DFT results

Compound, System, Theory, Remark, log10 of the barrier-crossing rate in s⁻¹ per vacant site from the gas phase at 400 °C and 1 Torr, log10 of the barrier-crossing rate in s⁻¹ per vacant site from the gas phase at 600 °C and 1 Torr, log10 of the barrier-crossing rate in s⁻¹ per vacant site from the gas phase at 800 °C and 1 Torr, log10 of the barrier-crossing rate in s⁻¹ per vacant site from the gas phase at 1000 °C and 1 Torr, "Base-10 log of the elementary-step rate constant, in s⁻¹, from the adsorbed initial state at 400 °C", "Base-10 log of the elementary-step rate constant, in s⁻¹, from the adsorbed initial state at 600 °C"
otherwise Cl-covered Si(001)-2×1, "reaction Ge2H6(g) → Ge2H5* + H* (dissociative adsorption) at the two atoms of one dimer (bare Si and bare Si), 2.36 nm² cell", transition-state theory on HSE06-D3(BJ)//r2SCAN+rVV10 with a ωB97M-V cluster correction, r2SCAN+rVV10 missed its lab check on barriers, 4.5, 3.9, 3.6, 3.4, 9.9, 10.6